1. amorphous SiO$_{2}$ with 4.1 OH per 100 Å² of surface, reaction CF3C2H4SH → C3H4F3S* + H* (by S-H scission, opening one of the surface's Si-O bonds), 1.45 nm² cell: r2SCAN+rVV10 (remark: one patch of a glass that a learned potential made; the slab has a lower form) d$_{TS}$(H–O) of the bond formed in the reaction 1.21 Å, d$_{TS}$(S–Si) of the bond formed in the reaction 2.47 Å, d$_{TS}$(S–H) of the bond cleaved in the reaction 1.63 Å, d$_{TS}$(O–Si) of the bond cleaved in the reaction 1.81 Å, lower limit of the transition-state imaginary frequency 958 cm⁻¹
2. amorphous HfO$_{2}$ with 6.7 OH per 100 Å² of surface, reaction EtOH → OEt* + H* (by O-H scission; EtOH = ethanol), 1.19 nm² cell: r2SCAN+rVV10 (remark: one patch of a glass that a learned potential made) d$_{TS}$(H–O) of the bond formed in the reaction 1.25 Å, d$_{TS}$(O–Hf) of the bond formed in the reaction 2.21 Å, d$_{TS}$(O–H) of the bond cleaved in the reaction 1.18 Å, lower limit of the transition-state imaginary frequency 650 cm⁻¹